[RPBE] Au₃Zr (Pmmn), (0 2 1) facet: oxygen adsorption energy calculated with the RPBE functional = -0.81 eV, DFT-RPBE OH adsorption energy = -1.45 eV, O adsorption energy minus OH adsorption energy (RPBE) = 0.65 eV
[r2SCAN, with faces that a learned potential relaxed and DFT didn't] corundum-type Ta₂Mg₄O₉: E_f (5 nm NP, from slabs relaxed by MLIP, not DFT) = -2.976 eV atom⁻¹